Within TASK on r²SCAN+rVV10 geometries, the TaN/o-Hf0.5Zr0.5O2/TaN stack in short circuit ((001)-oriented Pca2_1 film, Ta-terminated (111) electrodes) (8 cation planes thick, ordered alloy, rock-salt TaN strained to fit the film, abrupt single-domain model, polarization counted from cubic fluorite, with 1/2 O added and 1/2 H added for each outermost cation at its top interface, polarized toward the top interface) (remark: not checked against measurements; an electrode reconstructed; an electrode reconstructed in the reference capacitor) is found to have a shift of the top interface's electron barrier from the stoichiometric interface's of -0.58 eV.